Computed values

We ran DFT-r2SCAN on an O atom (bonded to 1 Ga and 3 Zn; 3.71 Å from the defect) at an O vacancy (charge +2; the missing O was bonded to 2 Ga and 1 Zn; nearest metals Ga at 1.9 Å, Zn at 2.0 Å, Ga at 2.7 Å, Ga at 3.3 Å and Zn at 3.4 Å) in amorphous Ga-Zn oxide (Ga:Zn = 1:1) (remark: not checked against measurements; a learned potential made the glass; without the cell's charged background, about 0.2 eV higher per unit of positive charge; with the core hole its sign may differ) and found that its initial-state O 1s binding-energy shift (relative to its element's mean in the defect-free film) is 0.21 eV and its initial-state O 1s binding-energy shift (relative to the same atom without the defect) is -0.04 eV.
When the (O_{C} + Ti_{Si}) complex in 4H-SiC (4H polytype, charge +2, on the C site with 4 Si at 1.88 to 1.90 Å and the Si site with 4 C at 1.88 to 1.89 Å, atom: O with 3 Si at 1.95 to 1.97 Å and 1 Ti at 2.05 Å, part of the defect) is calculated with HSE06 ΔSCF on r2SCAN geometries (remark: such values missed their lab check), the core-level O 1s binding-energy shift (relative to O on C's site at charge +2) is 0.07 eV.